compound & space group & theory & remark & average electron effective mass [m0] \\
\hline
BiYNa$_{2}$Te$_{4}$ & P2/m & WC & doubtful & 0.18 \\